{"formula": "LiYbAg2Sb2", "sg": "P-3m1, #164", "case": "biaxial ε_∥ = +1.5%, (0001) plane", "xc": "r2SCAN", "a [Å]": 4.658, "unit-cell parameter c [Å]": 7.207, "density [g cm⁻³]": 7.838, "mean nearest-neighbour distance [Å]": 2.889, "shortest Li–X distance (X in the first shell) [Å]": 2.893, "largest Li–ligand distance in the first coordination shell [Å]": 2.893}
{"formula": "NiAs-type titanium monotelluride", "sg": "P63/mmc, #194", "experimental value": "a = 3.84 Å (hP4)", "xc": "r2SCAN", "a [Å]": 3.706, "unit-cell parameter c [Å]": 7.176, "density [g cm⁻³]": 6.826, "mean nearest-neighbour distance [Å]": 2.792}
{"formula": "Ba2In5Al3", "sg": "P-4m2", "xc": "r2SCAN", "a [Å]": 4.841, "unit-cell parameter c [Å]": 11.74, "density [g cm⁻³]": 5.611, "mean nearest-neighbour distance [Å]": 2.984, "shortest Al–X distance (X in the first shell) [Å]": 2.735, "largest Al–ligand distance in the first coordination shell [Å]": 2.804}
{"formula": "ScNiCr2O6", "sg": "R3, #146", "xc": "r2SCAN", "a [Å]": 5.058, "unit-cell parameter c [Å]": 13.53, "density [g cm⁻³]": 5.047, "mean nearest-neighbour distance [Å]": 1.944, "shortest Sc–X distance (X in the first shell) [Å]": 2.028, "largest Sc–ligand distance in the first coordination shell [Å]": 2.213}